Q: What does TASK on r²SCAN geometries give for cubic SiC (3C, F-43m) with 6.25% of the silicon atoms replaced by antimony (3.0×10²¹ cm⁻³) (periodically repeated neutral dopants, lattice constants fixed at the undoped r2SCAN values, no SOC) (remark: not checked against measurements)?
A: The EF − EC (rigid-band approximation, undoped host at the same electron concentration) is 1.031 eV and the rigid-band density of states at the Fermi level of the undoped host at the same electron concentration is 5.2e+21 per eV per cm³.